DFT-r2SCAN predicts that the (100) surface of Ca2RhF8 [C2/m] (9.0 Å film) has a surface energy γ of 0.54 J/m2.

DFT-PBEsol gives the (0001) face of rhombohedral CaHfO$_3$ [R$\bar{3}$] (10.1 Å thick film) a surface energy γ of 0.90 J/m2.

r²SCAN+D3(BJ)-ATM+SOC gives the (001) face of monoclinic Nb$_2$VC$_2$ [C2/m] (16.5 Å thick film) a surface energy γ of 3.01 J/m2.

DFT-PBEsol gives the (0001) face of rhombohedral BaPb$_3$ [R$\bar{3}$m] (22.9 Å thick film) a surface energy γ of 0.44 J/m2.

DFT-r2SCAN gives the (100) face of orthorhombic Co$_4$Ni$_3$ [Immm] (3.6 Å thick film) a surface energy γ of 2.56 J/m2.

SevenNet-l3i5 (machine-learned potential) gives the (010) face of orthorhombic GaAl$_2$P$_3$ [Cmc2$_1$] (10.0 Å thick film) a surface energy γ of 0.79 J/m2.

DFT-r2SCAN predicts that the (10$\bar{1}$0) face of hexagonal Ba$_2$Pt$_3$Zn$_6$ [P$\bar{6}$2m] (20.3 Å thick film) has a surface energy γ of 0.72 J/m2.

DFT (LDA) predicts that the (11$\bar{2}$0) face of trigonal NaLiBe$_2$P$_2$ [P$\bar{3}$m1] (9.1 Å thick film) (remark: doubtful: it includes the strain energy of another functional's geometry) has a surface energy γ of 0.84 J/m2.